First-principles data

amorphous SiO2 with 4.1 F per nm², surface Si atom (bonded to 4 O, and to N of the adsorbate; 1.2 Å below the adsorbate-free surface's top heavy atom) beside intact adsorbed Hf(NEtMe)4, coverage 0.69 per nm² | r²SCAN+rVV10 (remark: one small patch, and a learned potential made the glass; the surface is metastable, as it has a lower form) | shortest bond length Si-O: 1.66 Å | longest bond length Si-O: 1.81 Å | bond length Si-N (to the adsorbate): 1.88 Å